DFT results

r²SCAN gives monoclinic Sc5O6 (#12) a spread of the superconducting gap over the Fermi surface in r2SCAN of 36 %, a coherence length without defects in r2SCAN of 74 nm, a London penetration depth without defects in r2SCAN of 54 nm, a product of λ and the phonons' mean square energy in r2SCAN of 917 meV² and a logarithmic mean energy of the phonons that couple of 35.3 meV. r²SCAN gives tetragonal ZrTaN (#129) a spread of the superconducting gap over the Fermi surface in r2SCAN of 176 %, a coherence length without defects in r2SCAN of 279 nm, a London penetration depth without defects in r2SCAN of 46 nm, a product of λ and the phonons' mean square energy in r2SCAN of 564 meV² and a logarithmic mean energy of the phonons that couple in r2SCAN of 22.9 meV. r²SCAN predicts that Pr3PdPt2Al3 (P-62m) has a spread of the superconducting gap over the Fermi surface in r2SCAN of 31 %, a coherence length without defects in r2SCAN of 264 nm, a London penetration depth without defects of 73 nm, a product of λ and the phonons' mean square energy in r2SCAN of 129 meV² and a logarithmic mean energy of the phonons that couple in r2SCAN of 11.4 meV. r²SCAN gives La4Ir2I3 (P-3m1) a spread of the superconducting gap over the Fermi surface in r2SCAN of 25 %, a coherence length without defects in r2SCAN of 245 nm, a London penetration depth without defects in r2SCAN of 119 nm, a product of λ and the phonons' mean square energy of 47.4 meV² and a logarithmic mean energy of the phonons that couple in r2SCAN of 7.9 meV. r²SCAN predicts that orthorhombic TiSn2 (#70) has a spread of the superconducting gap over the Fermi surface in r2SCAN of 94 %, a coherence length without defects in r2SCAN of 103 nm, a London penetration depth without defects in r2SCAN of 76 nm, a product of λ and the phonons' mean square energy in r2SCAN of 189 meV² and a logarithmic mean energy of the phonons that couple of 10.2 meV. r²SCAN predicts that orthorhombic ordered Cu2Se2.5S0.5 (#59) has a spread of the superconducting gap over the Fermi surface in r2SCAN of 34 %, a coherence length without defects of 88 nm, a London penetration depth without defects in r2SCAN of 84 nm, a product of λ and the phonons' mean square energy in r2SCAN of 136 meV² and a logarithmic mean energy of the phonons that couple in r2SCAN of 10.0 meV. r²SCAN predicts that TiTcB2 (Pnma) has a spread of the superconducting gap over the Fermi surface in r2SCAN of 40 %, a coherence length without defects of 151.6 nm, a London penetration depth without defects in r2SCAN of 86 nm, a product of λ and the phonons' mean square energy in r2SCAN of 825 meV² and a logarithmic mean energy of the phonons that couple in r2SCAN of 31.1 meV. r²SCAN gives monoclinic Zr5N6 (#12) a spread of the superconducting gap over the Fermi surface in r2SCAN of 23 %, a coherence length without defects in r2SCAN of 39 nm, a London penetration depth without defects in r2SCAN of 58 nm, a product of λ and the phonons' mean square energy in r2SCAN of 1294 meV², a logarithmic mean energy of the phonons that couple in r2SCAN of 31.5 meV and a depairing current density without defects of 77 MA/cm². r²SCAN gives Zr4CN3 (R-3m) a spread of the superconducting gap over the Fermi surface in r2SCAN of 50 %, a coherence length without defects in r2SCAN of 92 nm, a London penetration depth without defects in r2SCAN of 37 nm, a product of λ and the phonons' mean square energy in r2SCAN of 1116 meV² and a logarithmic mean energy of the phonons that couple of 31.6 meV. r²SCAN gives trigonal ScHf2N3 (#164) a spread of the superconducting gap over the Fermi surface in r2SCAN of 55 %, a coherence length without defects in r2SCAN of 201 nm, a London penetration depth without defects in r2SCAN of 35 nm, a product of λ and the phonons' mean square energy in r2SCAN of 1008 meV² and a logarithmic mean energy of the phonons that couple in r2SCAN of 29.8 meV. r²SCAN predicts that Nb4SiC3 (P63/mmc) has a spread of the superconducting gap over the Fermi surface in r2SCAN of 21 %, a coherence length without defects in r2SCAN of 30 nm, a London penetration depth without defects in r2SCAN of 64 nm, a product of λ and the phonons' mean square energy in r2SCAN of 1116 meV², a logarithmic mean energy of the phonons that couple in r2SCAN of 24.8 meV and a depairing current density without defects of 82.78 MA/cm². r²SCAN gives Zr5Al (Cmmm) a spread of the superconducting gap over the Fermi surface in r2SCAN of 14 %, a coherence length without defects in r2SCAN of 17 nm, a London penetration depth without defects in r2SCAN of 87 nm, a product of λ and the phonons' mean square energy of 252.8 meV² and a logarithmic mean energy of the phonons that couple in r2SCAN of 14.2 meV. r²SCAN gives orthorhombic Dy2Pd2Ga (#71) a spread of the superconducting gap over the Fermi surface in r2SCAN of 78 %, a coherence length without defects in r2SCAN of 571 nm, a London penetration depth without defects in r2SCAN of 57 nm, a product of λ and the phonons' mean square energy of 67.4 meV² and a logarithmic mean energy of the phonons that couple in r2SCAN of 9.9 meV. r²SCAN predicts that Hf5ZrC4 (C2/m) has a spread of the superconducting gap over the Fermi surface in r2SCAN of 56 %, a coherence length without defects in r2SCAN of 10 nm, a London penetration depth without defects in r2SCAN of 107 nm, a product of λ and the phonons' mean square energy in r2SCAN of 1142 meV² and a logarithmic mean energy of the phonons that couple in r2SCAN of 14.9 meV. r²SCAN gives TbNi2Ir3 (P6/mmm) a spread of the superconducting gap over the Fermi surface in r2SCAN of 91 %, a coherence length without defects in r2SCAN of 257 nm, a London penetration depth without defects in r2SCAN of 49 nm, a product of λ and the phonons' mean square energy in r2SCAN of 136 meV² and a logarithmic mean energy of the phonons that couple in r2SCAN of 12.2 meV. r²SCAN predicts that orthorhombic BaZn (#62) has a spread of the superconducting gap over the Fermi surface in r2SCAN of 55 %, a coherence length without defects in r2SCAN of 113 nm, a London penetration depth without defects in r2SCAN of 101 nm, a product of λ and the phonons' mean square energy in r2SCAN of 50 meV² and a logarithmic mean energy of the phonons that couple in r2SCAN of 6.4 meV.